Formula & Theory & Remark & Energy barrier for passing through the monolayer from the landing site [eV] \\
\hline
Co on free-standing pristine graphene under +6% biaxial strain (tensile) & r2SCAN+rVV10 & not checked against measurements & 2.41 \\